Calculated properties

Rh_3 on clean α-Al₂O₃(0001), without surface reaction; rev-vdW-DF2 (remark: the same calculation in r2SCAN+rVV10 missed its lab check; the flat form isn't level); energy of the heaped or upright form less the flat-lying form: -0.02 eV
a 4-atom Rh cluster on bare TiN(100), unreacted with the surface; r²SCAN+rVV10 (remark: this method missed its lab check); energy of the heaped or upright form less the flat-lying form: -0.08 eV
Sb_5 on low-temperature (α) cristobalite SiO₂(101), 4.9 F·nm⁻², without surface reaction; r²SCAN+rVV10 (remark: this method missed its lab check; the flat form isn't level); energy of the heaped or upright form less the flat-lying form: -1.08 eV